Simulation summary

[DD-r²SCAN] 4H-SiC, point defect O_{i}, net magnetization 1 μB (q = +1), 0 μB (q = 0), metastable geometry for q = 0 (remark: from an extrapolated curve; such barriers missed their lab check, and real ones can be far lower): ΔEb for hole capture, q = 0 (classical, from potential energy curves along the configuration coordinate) = 0.11 eV, hole capture barrier from Marcus theory (initial charge state 0) = 0.06 eV
[hybrid DFT (HSE06)] quartz (SiO2) in P3221, No. 154, point defect K_{i}, net magnetization 1 μB (q = 0), 0 μB (q = -1), metastable geometry for q = -1 (remark: one charge is never the lowest (negative U); such barriers missed their lab check, and real ones can be far lower): ΔEb for electron capture, q = 0 (classical, from potential energy curves along the configuration coordinate) = 0.12 eV, activation barrier for capture of an electron at charge 0, Marcus model = 0.13 eV
[hybrid DFT (HSE06)] InGaZnO4 in P2/m, No. 10, (Zn_{Ga} + V_{O}) complex, ordered cation arrangement, O site bonded to 2 Ga and 2 Zn at 1.99 Å on average, net magnetization 1 μB (q = 0), 0 μB (q = -1) (remark: one charge is never the lowest (negative U); such barriers missed their lab check, and real ones can be far lower): ΔEb for electron capture, q = 0 (classical, from potential energy curves along the configuration coordinate) = 0.20 eV, ΔEb for hole capture, q = -1 (classical, from potential energy curves along the configuration coordinate) = 0.72 eV
[hybrid DFT (HSE06)] beta-Si3N4 in P63/m, No. 176, point defect O_{i}, μ_tot(q = -1) = 1 μB, μ_tot(q = -2) = 0 μB (remark: one charge is never the lowest (negative U); the carrier changes its orbital on the way; one vibration describes it poorly; such barriers missed their lab check, and real ones can be far lower): ΔEb for electron capture, q = -1 (classical, from potential energy curves along the configuration coordinate) = 0.80 eV, activation barrier for capture of an electron at charge -1, Marcus model = 0.41 eV, hole capture barrier from Marcus theory (initial charge state -2) = 0.07 eV
[hybrid DFT (HSE06)] monoclinic HfO2 in P21/c, No. 14, point defect Co_{i}, net magnetization 2 μB (q = +1), 1 μB (q = 0), metastable geometry for q = 0 (remark: such barriers missed their lab check, and real ones can be far lower): ΔEb for electron capture, q = +1 (classical, from potential energy curves along the configuration coordinate) = 0.00 eV, activation barrier for capture of an electron at charge +1, Marcus model = 0.00 eV
[DFT (r2SCAN)] β-Ga2O3 in C2/m, technetium substituting for gallium, Ga site surrounded by 4 O atoms averaging 1.84 Å away, m_tot(q = +3) = 1 μB, m_tot(q = +2) = 2 μB, q = +2 not in its ground-state configuration (remark: such barriers missed their lab check, and real ones can be far lower): ΔEb for electron capture, q = +3 (classical, from potential energy curves along the configuration coordinate) = 0.61 eV, activation barrier for capture of an electron at charge +3, Marcus model = 0.76 eV
[HISS] Si, point defect As_{i}, μ_tot(q = +1) = 0 μB, μ_tot(q = 0) = 1 μB (remark: one vibration describes it poorly; such barriers missed their lab check, and real ones can be far lower): ΔEb for hole capture, q = 0 (classical, from potential energy curves along the configuration coordinate) = 0.23 eV, hole capture barrier from Marcus theory (initial charge state 0) = 0.01 eV
[DD-r²SCAN] α-Al2O3 in R-3c, interstitial Rh, net spin 0 μB at charge +3 and 1 μB at charge +2, in a metastable form at charge +3 (remark: such barriers missed their lab check, and real ones can be far lower): ΔEb for hole capture, q = +2 (classical, from potential energy curves along the configuration coordinate) = 1.05 eV, hole capture barrier from Marcus theory (initial charge state +2) = 0.80 eV
[DFT (r2SCAN)] GaN, point defect Zn_{Ga}, μ_tot(q = 0) = 1 μB, μ_tot(q = -1) = 0 μB (remark: depends on the cell's size; from an extrapolated curve; such barriers missed their lab check, and real ones can be far lower): ΔEb for hole capture, q = -1 (classical, from potential energy curves along the configuration coordinate) = 0.00 eV
[HISS] diamond-cubic Ge in Fd-3m, Ga on Ge's site next to a vacancy of Ge, net spin 1 μB at charge -2 and 0 μB at charge -3 (remark: such barriers missed their lab check, and real ones can be far lower): ΔEb for electron capture, q = -2 (classical, from potential energy curves along the configuration coordinate) = 0.01 eV, activation barrier for capture of an electron at charge -2, Marcus model = 0.03 eV, hole capture barrier from Marcus theory (initial charge state -3) = 0.70 eV
[DD-r²SCAN] monoclinic ZrO2 in P21/c, interstitial F, net spin 2 μB at charge +1 and 1 μB at charge 0, in a metastable form at charge 0 (remark: the same atoms are lower as another defect; the host also self-traps holes; from an extrapolated curve; such barriers missed their lab check, and real ones can be far lower): ΔEb for hole capture, q = 0 (classical, from potential energy curves along the configuration coordinate) = 0.02 eV, hole capture barrier from Marcus theory (initial charge state 0) = 0.03 eV